Computed values

| crystal | symmetry | case | method | electronic density of states near the Fermi level (within about 0.2 eV) [states/eV per atom] |
|---|---|---|---|---|
| Mg₂RuIn intermetallic | P6₃/mmc | (0001) slab, slab thickness = 12.5 Å | DFT-PBEsol | 0.702 |